Simulation summary

AuAl2 (Fm-3m), B trapped at a vacancy of Au, B next to 8 Al by r2SCAN meta-GGA → nearest B–Al separation 2.46 Å, distance from B to the nearest ideal Au lattice site (vacant) 0.00 Å
4H-SiC(0001) surface with each topmost Si atom terminated by one OH group, band of the bend of OH bonded to Si (5 modes per cell) at the reacting site after the step O-H* + MoO2Cl2 → O-MoO2Cl* + HCl, slab model with a cell area of 1.0 nm² by rev-vdW-DF2 (remark: an idealized termination; the product may have lower forms) → intensity-weighted mean harmonic frequency 964 cm⁻¹
Ir(111), with a quarter layer of O in fcc hollows (2×2), band of the bend of CH bonded to two C and Ru (mixed with the C-C stretch of CH bonded to two C and Ru; the highest in wavenumber of 6 such; 2 modes per cell) at the reacting site after the step RuCp2 → Ru(C5H5)* + C5H5*, 1.0 nm² cell by r2SCAN+rVV10 (remark: not checked against measurements; the product may have lower forms) → IR intensity per cell with the field normal to the surface 0.2 km/mol
InP, Ru$_\text{In}$ center, M$_{tot}$ = 1 μ_B at q = 0, M$_{tot}$ = 2 μ_B at q = -1 by HISS → ΔQ (0/-1) 2.63 amu^½ Å, largest atom displacement on changing charge state, 0/-1 0.14 Å
carbon on the oxygen site with added hydrogen near the interface of a-Al$_{2}$O$_{3}$ on a-InGaZnO$_{4}$, 0.1 Å from interface 2 on the amorphous InGaZnO$_{4}$ side by HISS (remark: one site in one model; includes a wider rearrangement of the stack; an unsure charge correction; its depth differs with its charge; the defect moves or rebonds away from this site; not checked against measurements) → energy released on binding a free H atom, with the defect in charge state +3 both before and after 3.73 eV
alpha-cristobalite SiO$_{2}$ (101) surface, single silanol coverage 4.9 /nm², reaction O-SbCl2* + H2O → O-SbCl(OH)* + HCl (co-reactant's ligand exchange; following O-H* + SbCl3 → O-SbCl2* + HCl; the grafted Sb is bonded to one O of the surface), 1.63 nm² simulation cell by ωB97M-V//r2SCAN+rVV10 (remark: not checked against measurements) → adsorption energy before reaction, E(adsorbed) − E(separated) -0.71 eV, net reaction energy including product desorption, from separated reactants to separated products 0.44 eV, reaction energy ΔE, separated reactants → separated products, at the most favorable site found 0.34 eV, reaction energy ΔE, separated reactants → adsorbed products (before desorption) 0.12 eV, E$_{des}$ of the gaseous product 0.32 eV
pristine rutile SnO$_{2}$(110) after adsorption of 0.8 HF/nm², reaction HF(g) → HF(surface, split or whole), in-plane supercell area: 1.29 nm2 by rev-vdW-DF2//r2SCAN+rVV10 (remark: not checked against measurements; sensitive to the slab's thickness) → integral reaction energy at this coverage, averaged from zero coverage -1.93 eV
bare Rh(111), ordered monolayer of the carboxylic acid C12H22O2 (R-COOH → RCOO* + ½ H2, R = undec-10-enyl), 4.6 molecules per nm², 2 per cell by r2SCAN+rVV10 on rev-vdW-DF2 geometries (remark: this kind of calculation missed its lab check; such changes were mostly too negative) → work-function modification Δϕ due to the coating -1.23 eV
Hf$_{0.5}$Zr$_{0.5}$O$_{2}$, tetragonal, S.G. P42/nmc, cation sites 6.25% La and 6.25% Ta, epitaxially strained to the (001) plane of the polar phase at -2% biaxial strain, in its own lowest-energy orientation, single Hf$_{14}$Zr$_{14}$La$_{2}$Ta$_{2}$O$_{64}$ SQS by r2SCAN+rVV10 → effective CN of Zr 6.6
the first transition state in the aqueous cleavage of the In-As bond of In(OH)2(H2O)-AsH2 (a cluster model of InAs) by acid hydrolysis with H3O⁺, 6 further explicit waters, etchant at 1 mol/L, hydrolysis; at this point: 3 H transfers by ωB97M-V/SMD//B3LYP-D4 → Wiberg bond index of the In–As bond to the leaving group 0.79, IAO charge on the central In atom 1.38 e, partial charge on the leaving arsenic from intrinsic atomic orbital analysis 0.08 e
HfC (Fm$\bar{3}$m), vacancy-mediated Ge diffusion, substitutional on the C site, paired with a C vacancy, chemical potentials limited by the elemental phases or spontaneous vacancy formation, competing compounds neglected by optB86b-vdW on r2SCAN geometries (remark: the same calculation in r2SCAN missed its lab check; diffusion in real samples may be far faster) → Q with thermal equilibrium vacancies (Hf-rich limit) 3.41 eV, Q with thermal equilibrium vacancies (C-rich limit) 4.83 eV
NiSi$_{2}$ (Fm$\bar{3}$m), vacancy-mediated Cd diffusion, substitutional on the Si site, paired with V_Si by r2SCAN meta-GGA → QTAIM (Bader) net atomic charge of Cd at the saddle point 0.30 e, local magnetic moment on Cd in the transition state 0 μ_B, relaxation volume at the saddle point 0.4 Å3, d$_{min}$(Cd-Ni) at the TS 2.48 Å, d$_{min}$(Cd-Si) at the TS 2.69 Å